Computed values

amorphous gallium-zinc oxide (1:5 Ga:Zn), O atom (bonded to 3 Zn; 3.19 Å from the defect) at an O vacancy holding one H (charge -1; as H on metal; the missing O was bonded to 4 Zn; nearest metals Zn at 1.7 Å, Zn at 2.1 Å, Zn at 2.2 Å, Zn at 2.7 Å and Ga at 3.1 Å)
functional: DFT-r2SCAN
remark: such values missed their lab check; a learned potential made the glass; it may ionize in a larger cell; metals trap two of the electrons, and in HSE06 such forms are almost never as stable as charge +1
quadrupole coupling C_Q of ¹⁷O: 4.34 MHz
field-gradient asymmetry η: 0.35

gas-phase dissociation Mo(PhEt)(CO)2⁺ → Mo(CO)2 + PhEt⁺, PhEt: ethylbenzene
functional: ωB97M-V//ωB97X-D3(BJ)
remark: not checked against measurements; a ground state's spin is unsure
dissociation energy at 0 K: 5.17 eV

dissociative ionization of gaseous Co(C2H4) by electron impact yielding Co⁺ + C2H4 + 2 e⁻
functional: r2SCAN-D4//ωB97X-D3(BJ)
remark: not checked against measurements; a ground state's spin is unsure
thermochemical threshold energy at 0 K: 9.08 eV

(0001) surface of β-Si3N4 covered by 6.0 NH2 and 6.0 NH per nm², reaction N-H* + Sn(NMe2)4 → N-Sn(NMe2)3* + HNMe2 (first ligand exchange), 1.50 nm² surface cell
functional: transition-state theory on HSE06-D3(BJ)//r2SCAN+rVV10
remark: r2SCAN+rVV10 missed its lab check on barriers; a higher saddle may lie on the way
log10 of the rate constant of crossing the barrier in s⁻¹ (from the adsorbed state, 100 °C): -0.6
log10 of the rate constant of crossing the barrier in s⁻¹ (from the adsorbed state, 200 °C): 2.3
log10 of the rate constant of crossing the barrier in s⁻¹ (from the adsorbed state, 300 °C): 4.1
log10 of the rate constant of crossing the barrier in s⁻¹ (from the adsorbed state, 400 °C): 5.4

baddeleyite-type HfO2, N(O)–Si(Hf) complex, defect charge -1, O site with CN = 4, host d(O–Hf) = 2.14–2.25 Å
functional: DFT-r2SCAN
remark: such values missed their lab check
initial-state O 1s binding-energy shift from the perfect crystal (one atom 3.1 Å from the defect's centre, the higher in value of 2 sorts there): -0.14 eV
initial-state O 1s binding-energy shift from the perfect crystal (one atom 3.4 Å from the defect's centre): -0.16 eV
initial-state O 1s binding-energy shift from the perfect crystal (one atom 3.6 Å from the defect's centre): -0.35 eV
initial-state O 1s binding-energy shift from the perfect crystal (one atom 3.9 Å from the defect's centre): -0.23 eV
initial-state O 1s binding-energy shift from the perfect crystal (one atom 4.7 Å from the defect's centre): -0.43 eV
initial-state O 1s binding-energy shift from the perfect crystal (one atom 5.0 Å from the defect's centre): -0.40 eV

H2 adsorbed on the Si-terminated HfSi(210) surface (b < c < a)
functional: detailed balance with unit sticking on optB88-vdW//rev-vdW-DF2
remark: the same calculation in rev-vdW-DF2 missed its lab check on binding energies
log10 of the desorption rate constant in s⁻¹ (200 °C): 11.2
log10 of the desorption rate constant in s⁻¹ (300 °C): 11.7
log10 of the desorption rate constant in s⁻¹ (400 °C): 12.0

aqueous conversion of [RuO3(OH)2]²⁻ (trigonal bipyramidal, triplet) to [RuO4]²⁻ (tetrahedral, triplet), H₂O(l) used to balance the equation
functional: LC-ωPBE-D3(BJ)/SMD//B3LYP-D4 with no outer waters
remark: not checked against measurements
standard Gibbs energy change at 25 °C: 16.9 kJ/mol

bare Cu(111) surface, reaction BuCN → C5H8N* + H* (by C-H scission; BuCN = pentanenitrile), 0.88 nm² supercell
functional: RPBE//r2SCAN+rVV10
remark: not checked against measurements
reaction energy (from the separated reactants to the adsorbed products): 1.37 eV

first-order saddle point on the gas-phase potential energy surface for Si(OCH3)3(CH2CH2CH3) + SiH3OH → Si(OCH3)2(OSiH3)(CH2CH2CH3) + CH3OH, singlet path; second reactant: a molecular model of a lone silanol, in its smallest model; surface modeled: silica
functional: ωB97X-D3(BJ)
H-O distance (forming bond): 1.14 Å
H-O Mayer bond order (forming bond): 0.56

4H-CSi, As(Si)–V(C) complex, 4H polytype, charge 0, spin 1/2, on the hexagonal site of Si and the quasi-cubic site of C, about Cs symmetry, nucleus: Si with 4 C at 1.88 to 1.90 Å, 3.06 Å from the atom with the most spin, mean of 2 alike
functional: PBEsol on HSE06 geometries
net spin on the atom (in its Voronoi cell): 0.019 electrons

aqueous half-reaction [PtCl3(OH)(H2O)2] + 2 e⁻ ⇌ [PtCl3(OH)]²⁻ + 2 H2O
functional: r2SCAN-D4/SMD//B3LYP-D4 with no outer waters and a literature proton hydration energy
remark: the same calculation in ωB97M-V/SMD missed its lab check; the method's mean absolute error on like measurements is 0.26 V
standard reduction potential vs SHE: 0.65 V

gas-phase electron-impact dissociative ionization InF + e⁻ → F⁺ + In + 2e⁻
functional: CCSD(T)//ωB97X-D3(BJ)
remark: not checked against measurements
thermochemical threshold energy at 0 K: 22.70 eV